Relaxed structures from a DFT study of NH3 adsorbed on Ru(10-15) precovered with 1.8 PhEt per nm²

They can include metastable forms and reference structures, such as a clean host or a free molecule. Learned potentials proposed many of the starting structures, and made any amorphous part.

A slab (C24H33NRu100), relaxed in rev-vdW-DF2 with the first 50 atoms held:
158
Lattice="14.2115 0 0 -6.4626 11.9131 0 0 0 25" pbc="T T F"
Ru 7.378 0.919 6
Ru 6.086 3.301 6
Ru 4.793 5.684 6
Ru 3.501 8.067 6
Ru 2.208 10.449 6
Ru 0.273 0.148 6.134
Ru -1.02 2.53 6.134
Ru -2.312 4.913 6.134
Ru -3.605 7.296 6.134
Ru -4.897 9.678 6.134
Ru 4.793 1.058 6.803
Ru 3.501 3.441 6.803
Ru 2.208 5.824 6.803
Ru 0.916 8.206 6.803
Ru -0.377 10.589 6.803
Ru 11.899 0.287 6.937
Ru 10.607 2.67 6.937
Ru 9.314 5.053 6.937
Ru 8.022 7.435 6.937
Ru 6.729 9.818 6.937
Ru 2.208 1.198 7.607
Ru 0.916 3.581 7.607
Ru -0.377 5.963 7.607
Ru -1.669 8.346 7.607
Ru -2.962 10.729 7.607
Ru 9.314 0.427 7.741
Ru 8.022 2.81 7.741
Ru 6.729 5.192 7.741
Ru 5.437 7.575 7.741
Ru 4.144 9.957 7.741
Ru -0.377 1.338 8.411
Ru -1.669 3.72 8.411
Ru -2.962 6.103 8.411
Ru -4.254 8.485 8.411
Ru -5.547 10.868 8.411
Ru 6.729 0.567 8.544
Ru 5.437 2.949 8.544
Ru 4.144 5.332 8.544
Ru 2.852 7.714 8.544
Ru 1.559 10.097 8.544
Ru 11.25 1.477 9.214
Ru 9.957 3.86 9.214
Ru 8.665 6.242 9.214
Ru 7.372 8.625 9.214
Ru 6.08 11.008 9.214
Ru 4.144 0.706 9.348
Ru 2.852 3.089 9.348
Ru 1.559 5.471 9.348
Ru 0.267 7.854 9.348
Ru -1.026 10.237 9.348
Ru 8.664 1.614 10.032
Ru 7.379 4.004 10.004
Ru 6.086 6.391 10.007
Ru 4.798 8.765 10.008
Ru 3.498 11.153 10.009
Ru 1.569 0.849 10.118
Ru 0.281 3.236 10.132
Ru -1.016 5.613 10.128
Ru -2.308 7.996 10.115
Ru -3.599 10.386 10.128
Ru 6.09 1.76 10.771
Ru 4.787 4.144 10.777
Ru 3.507 6.532 10.78
Ru 2.205 8.903 10.781
Ru 0.908 11.29 10.788
Ru 10.593 5.743 10.918
Ru 9.306 8.12 10.922
Ru 13.188 0.984 10.95
Ru 11.89 3.345 10.96
Ru 8.003 10.524 10.953
Ru 3.467 1.881 11.639
Ru 2.19 4.274 11.645
Ru 0.893 6.657 11.648
Ru -0.404 9.037 11.646
Ru -1.703 11.411 11.605
Ru 10.583 1.129 11.704
Ru 9.293 3.496 11.714
Ru 7.988 5.871 11.744
Ru 6.705 8.262 11.73
Ru 5.408 10.634 11.716
Ru 0.925 2.045 12.314
Ru -0.397 4.384 12.33
Ru -3.015 9.205 12.325
Ru -4.281 11.533 12.326
Ru 6.679 3.654 12.448
Ru -1.714 6.803 12.371
Ru 5.403 6.005 12.462
Ru 4.108 8.4 12.461
Ru 2.827 10.752 12.451
Ru 7.988 1.258 12.587
Ru 11.303 4.596 13.13
Ru 9.948 6.986 13.126
Ru 8.702 9.35 13.066
Ru 12.627 2.182 13.169
Ru 4.176 3.83 13.201
Ru 1.619 8.568 13.207
Ru 7.445 11.707 13.168
Ru 5.357 1.476 13.277
Ru 2.875 6.185 13.267
Ru 0.3 10.852 13.303
C -1.713 6.924 14.591
H 4.652 11.4 14.583
C 12.026 0.035 14.831
C 8.377 0.676 14.795
C 7.758 1.958 14.774
H 8.39 2.85 14.83
H -0.736 7.391 14.759
C -2.888 7.76 14.819
H 9.462 0.64 14.893
H 2.169 1.973 14.852
C -1.837 5.505 14.917
H -2.724 8.843 14.915
C 11.954 1.451 15.08
C 6.351 2.085 15.144
C 6.722 11.186 15.138
H -0.917 4.978 15.172
C 9.94 5.797 15.217
H 7.227 7.159 15.151
C 1.186 11.385 15.222
H 10.993 1.901 15.338
H 1.137 4.172 15.311
C 11.107 4.94 15.256
C 10.07 7.225 15.267
H 8.947 9.06 15.278
H 6.642 10.109 15.288
C 5.585 0.902 15.379
C -1.026 2.138 15.369
N 3.436 6.474 15.378
C -0.241 11.516 15.355
C -6.269 11.899 15.379
C 0.196 1.407 15.455
H 6.003 3.05 15.518
H 8.976 5.351 15.468
H 3.664 7.464 15.51
H 1.148 8.478 15.502
H 4.277 5.92 15.567
H 2.95 10.218 15.579
C 1.516 2.075 15.748
H -5.368 11.364 15.683
H 4.597 0.984 15.841
H -1.054 3.146 15.775
H 11.038 3.986 15.784
H -0.808 10.687 15.791
C 9.033 8.126 15.9
H 2.701 6.208 16.041
C 7.65 7.513 16.105
C 1.983 10.416 16.079
C 1.471 3.544 16.153
H 2.487 3.872 16.425
C 1.315 9.09 16.417
H 2.02 1.483 16.534
H 6.962 8.259 16.532
H 7.693 6.668 16.81
H 9.427 8.491 16.869
H 0.334 9.22 16.896
H 0.815 3.717 17.021
H 2.224 10.942 17.026
H 1.944 8.503 17.105

A slab (C24H33NRu100), relaxed in rev-vdW-DF2 with the first 50 atoms held:
158
Lattice="14.2115 0 0 -6.4626 11.9131 0 0 0 25" pbc="T T F"
Ru 7.378 0.919 6
Ru 6.086 3.301 6
Ru 4.793 5.684 6
Ru 3.501 8.067 6
Ru 2.208 10.449 6
Ru 0.273 0.148 6.134
Ru -1.02 2.53 6.134
Ru -2.312 4.913 6.134
Ru -3.605 7.296 6.134
Ru -4.897 9.678 6.134
Ru 4.793 1.058 6.803
Ru 3.501 3.441 6.803
Ru 2.208 5.824 6.803
Ru 0.916 8.206 6.803
Ru -0.377 10.589 6.803
Ru 11.899 0.287 6.937
Ru 10.607 2.67 6.937
Ru 9.314 5.053 6.937
Ru 8.022 7.435 6.937
Ru 6.729 9.818 6.937
Ru 2.208 1.198 7.607
Ru 0.916 3.581 7.607
Ru -0.377 5.963 7.607
Ru -1.669 8.346 7.607
Ru -2.962 10.729 7.607
Ru 9.314 0.427 7.741
Ru 8.022 2.81 7.741
Ru 6.729 5.192 7.741
Ru 5.437 7.575 7.741
Ru 4.144 9.957 7.741
Ru -0.377 1.338 8.411
Ru -1.669 3.72 8.411
Ru -2.962 6.103 8.411
Ru -4.254 8.485 8.411
Ru -5.547 10.868 8.411
Ru 6.729 0.567 8.544
Ru 5.437 2.949 8.544
Ru 4.144 5.332 8.544
Ru 2.852 7.714 8.544
Ru 1.559 10.097 8.544
Ru 11.25 1.477 9.214
Ru 9.957 3.86 9.214
Ru 8.665 6.242 9.214
Ru 7.372 8.625 9.214
Ru 6.08 11.008 9.214
Ru 4.144 0.706 9.348
Ru 2.852 3.089 9.348
Ru 1.559 5.471 9.348
Ru 0.267 7.854 9.348
Ru -1.026 10.237 9.348
Ru 8.665 1.616 10.029
Ru 7.376 4.002 10.006
Ru 6.089 6.39 10.013
Ru 4.796 8.765 10.011
Ru 3.497 11.151 10.009
Ru 1.572 0.853 10.116
Ru 0.276 3.235 10.132
Ru -1.016 5.614 10.137
Ru -2.306 7.991 10.117
Ru -3.598 10.381 10.122
Ru 6.093 1.759 10.768
Ru 4.785 4.141 10.779
Ru 3.51 6.53 10.78
Ru 2.203 8.9 10.781
Ru 0.911 11.285 10.781
Ru 13.19 0.981 10.945
Ru 10.602 5.754 10.938
Ru 11.883 3.355 10.97
Ru 9.298 8.113 10.952
Ru 8 10.522 10.953
Ru 3.471 1.887 11.637
Ru 2.188 4.275 11.646
Ru 0.886 6.652 11.644
Ru -0.41 9.046 11.643
Ru -1.708 11.421 11.606
Ru 10.583 1.128 11.702
Ru 9.291 3.488 11.704
Ru 7.986 5.882 11.726
Ru 6.707 8.269 11.725
Ru 5.407 10.637 11.719
Ru 0.923 2.043 12.313
Ru -0.404 4.399 12.34
Ru -1.671 6.816 12.334
Ru -3.006 9.202 12.315
Ru -4.273 11.535 12.321
Ru 6.666 3.649 12.456
Ru 5.397 6.001 12.466
Ru 4.097 8.4 12.463
Ru 2.829 10.746 12.456
Ru 7.985 1.239 12.566
Ru 11.305 4.616 13.147
Ru 8.735 9.37 13.071
Ru 12.609 2.175 13.159
Ru 4.174 3.83 13.207
Ru 9.976 7.003 13.192
Ru 1.604 8.558 13.205
Ru 7.448 11.712 13.171
Ru 5.379 1.475 13.288
Ru 2.875 6.184 13.268
Ru 0.267 10.853 13.295
H 4.793 11.172 14.613
C 8.363 0.387 14.828
C 7.931 1.745 14.758
H 8.686 2.53 14.833
H 8.476 4.632 14.814
C 5.649 11.816 14.831
H 9.436 0.194 14.895
H 2.031 2.311 14.857
H 7.021 6.623 14.918
C 11.9 1.32 15.018
C 9.364 5.256 14.951
C -2.648 6.898 14.981
H -1.768 7.552 14.966
C 6.551 2.064 15.12
C -2.424 5.464 15.133
H 10.889 1.672 15.23
C 10.635 4.617 15.192
C 9.137 6.646 15.2
C 6.873 11.192 15.185
H 0.745 4.388 15.283
C -3.917 7.488 15.288
H 7.679 8.204 15.32
C 1.024 11.221 15.267
C -0.381 11.545 15.338
C 0.269 0.124 15.35
C 5.636 1.009 15.4
C 0.118 1.542 15.437
C 13.037 2.132 15.366
N 3.41 6.52 15.381
H 3.793 7.47 15.443
H 0.63 8.338 15.407
H 6.908 10.124 15.406
H 6.327 3.08 15.454
H -1.448 5.14 15.497
H 10.662 3.625 15.646
C 7.76 7.128 15.568
H -3.996 8.532 15.601
H -5.231 11.603 15.63
C 1.354 2.348 15.741
H 4.14 5.857 15.661
H 2.624 9.861 15.667
H -1.076 10.791 15.72
H -1.32 3.129 15.775
H 4.684 1.23 15.891
H 2.614 6.441 16.021
C 1.138 3.804 16.133
C 1.654 10.139 16.126
H 2.104 4.246 16.421
C 0.821 8.882 16.358
H 1.907 1.819 16.539
H -0.161 9.109 16.8
H 0.454 3.904 16.99
C 7.431 6.892 17.046
H 1.338 8.197 17.047
H 1.893 10.592 17.11
H 7.457 5.818 17.286
H 6.426 7.273 17.29
H 8.152 7.4 17.705

A slab (C24H33NRu100), relaxed in rev-vdW-DF2 with the first 50 atoms held:
158
Lattice="14.2115 0 0 -6.4626 11.9131 0 0 0 25" pbc="T T F"
Ru 7.378 0.919 6
Ru 6.086 3.301 6
Ru 4.793 5.684 6
Ru 3.501 8.067 6
Ru 2.208 10.449 6
Ru 0.273 0.148 6.134
Ru -1.02 2.53 6.134
Ru -2.312 4.913 6.134
Ru -3.605 7.296 6.134
Ru -4.897 9.678 6.134
Ru 4.793 1.058 6.803
Ru 3.501 3.441 6.803
Ru 2.208 5.824 6.803
Ru 0.916 8.206 6.803
Ru -0.377 10.589 6.803
Ru 11.899 0.287 6.937
Ru 10.607 2.67 6.937
Ru 9.314 5.053 6.937
Ru 8.022 7.435 6.937
Ru 6.729 9.818 6.937
Ru 2.208 1.198 7.607
Ru 0.916 3.581 7.607
Ru -0.377 5.963 7.607
Ru -1.669 8.346 7.607
Ru -2.962 10.729 7.607
Ru 9.314 0.427 7.741
Ru 8.022 2.81 7.741
Ru 6.729 5.192 7.741
Ru 5.437 7.575 7.741
Ru 4.144 9.957 7.741
Ru -0.377 1.338 8.411
Ru -1.669 3.72 8.411
Ru -2.962 6.103 8.411
Ru -4.254 8.485 8.411
Ru -5.547 10.868 8.411
Ru 6.729 0.567 8.544
Ru 5.437 2.949 8.544
Ru 4.144 5.332 8.544
Ru 2.852 7.714 8.544
Ru 1.559 10.097 8.544
Ru 11.25 1.477 9.214
Ru 9.957 3.86 9.214
Ru 8.665 6.242 9.214
Ru 7.372 8.625 9.214
Ru 6.08 11.008 9.214
Ru 4.144 0.706 9.348
Ru 2.852 3.089 9.348
Ru 1.559 5.471 9.348
Ru 0.267 7.854 9.348
Ru -1.026 10.237 9.348
Ru 8.673 1.619 10.005
Ru 7.377 3.999 10.004
Ru 6.081 6.385 10.005
Ru 4.789 8.764 10.018
Ru 3.501 11.151 10.014
Ru 1.569 0.858 10.112
Ru 0.28 3.239 10.136
Ru -1.017 5.614 10.118
Ru -2.308 8.002 10.137
Ru -3.598 10.374 10.128
Ru 6.092 1.762 10.779
Ru 4.791 4.136 10.783
Ru 3.496 6.523 10.784
Ru 2.21 8.903 10.77
Ru 0.908 11.294 10.778
Ru 13.184 0.974 10.928
Ru 10.61 5.746 10.942
Ru 8.001 10.509 10.915
Ru 11.878 3.374 10.956
Ru 9.302 8.113 10.956
Ru 3.494 1.892 11.646
Ru 2.18 4.274 11.646
Ru 0.879 6.641 11.621
Ru -0.413 9.03 11.64
Ru -1.692 11.423 11.649
Ru 10.584 1.113 11.731
Ru 9.289 3.485 11.707
Ru 7.986 5.889 11.705
Ru 6.713 8.262 11.71
Ru 5.419 10.644 11.727
Ru 0.863 2.051 12.334
Ru -0.415 4.395 12.336
Ru -1.655 6.81 12.32
Ru -3.004 9.135 12.342
Ru -4.287 11.571 12.345
Ru 5.419 5.989 12.45
Ru 7.987 1.236 12.462
Ru 6.682 3.63 12.458
Ru 2.794 10.796 12.452
Ru 4.137 8.407 12.565
Ru 12.586 2.21 13.074
Ru 8.714 9.369 13.13
Ru 7.365 11.752 13.134
Ru 4.193 3.792 13.21
Ru 11.292 4.556 13.174
Ru 9.993 6.926 13.161
Ru 0.286 10.97 13.201
Ru 5.485 1.421 13.276
Ru 2.899 6.102 13.305
Ru 1.505 8.623 13.284
H 8.247 4.338 14.531
C -4.158 11.696 14.536
H 3.298 0.227 14.677
C 1.155 0.65 14.744
C 4.655 7.838 14.738
C 4.062 9.134 14.697
H 4.71 10.011 14.72
H 1.348 1.733 14.806
C 9.19 4.826 14.801
H 5.747 7.776 14.8
C -4.314 10.28 14.868
C 10.323 4.008 15.063
C 9.179 6.233 15.055
C 2.664 9.307 15.079
H -3.401 9.725 15.099
C 14.112 0.165 15.248
H 11.235 0.344 15.233
H 10.195 2.928 15.152
C 3.895 6.661 15.185
H 8.225 6.727 15.248
H -1.099 2.059 15.294
H -0.445 6.174 15.344
C 10.44 6.866 15.332
H -1.25 7.746 15.35
C 8.625 9.762 15.261
C 7.483 10.653 15.268
N 5.983 1.624 15.416
C 11.566 4.651 15.383
C -2.582 6.069 15.4
C 2.479 6.841 15.369
C 1.881 8.159 15.39
H 2.348 10.292 15.428
H 3.708 3.771 15.495
H 5.623 5.428 15.483
H 6.861 1.12 15.579
H 6.13 2.615 15.634
H 6.54 10.242 15.628
H -1.786 4.081 15.736
H 1.906 6.038 15.843
C -1.288 6.732 15.784
H -3.727 7.869 15.758
H 8.546 8.817 15.803
C 13.153 1.125 15.917
H 0.928 8.291 15.906
H 5.264 1.252 16.045
C 4.684 5.666 16.02
C 11.739 0.614 16.177
C 3.971 4.373 16.396
H 11.14 1.394 16.671
H 5.28 11.649 16.84
H -0.606 1.46 16.872
H 3.03 4.556 16.936
H 4.607 3.753 17.047
H 4.981 6.187 16.953
C -1.147 6.797 17.315
H -0.2 7.276 17.605
H -1.165 5.788 17.754
H -1.971 7.373 17.764
